When In2O3:Y (Ia-3, [Y] = 4.8×10²⁰ cm⁻³, 1.56% of In sites) (periodic array of neutral dopants, site beside 6 O, at the undoped r2SCAN lattice, a competing form, moved to the site beside 6 O, site symmetry -3) is calculated with DFT (r2SCAN) (remark: not checked against measurements), the energy relative to the preferred form with site symmetry 2 is 0.08 eV, the mean nearest-neighbor distance of Y is 2.255 Å and the displacement of Y from the lattice site is 0.00 Å.
When the band of the O-H stretch of weakly hydrogen-bonded OH bonded to Si (one mode per cell) at the reacting site after the step O-SiMe3* + AlMe2(OiPr) → O-AlMe(OiPr)* + SiMe4 (earlier: SiMe3(NMe2) binds at O-H and loses NMe2 as HNMe2) on hydroxylated α-cristobalite SiO2(101) (single silanols, 4.9 OH/nm²) (1.6 nm² supercell) is calculated with rev-vdW-DF2 (remark: the product may have lower forms), the mean length of the stretching bonds is 0.984 Å.
We ran r²SCAN on HSE06 geometries on a pair made of Sc on the Ga site and Mn on the Ga site in GaN (gallium nitride) (charge -1, spin 5/2, about Cs symmetry, nucleus: Sc with 4 N at 2.02 to 2.07 Å, part of the defect, 3.2 Å from the atom with the most spin) and found that its net spin on the atom (in its Voronoi cell) is 0.029 electrons.
When an O vacancy with added 2 H near the interface of SiO2 on Si(001) (model 3) (1.8 Å into the amorphous SiO2 from interface 1) is calculated with hybrid DFT (HSE06) (remark: one site in one model; its depth differs with its charge; not checked against measurements), the passivation reaction energy (negative if exothermic) exchanging atoms with H2 molecules (Fermi level at mid-gap of Si) is -0.64 eV.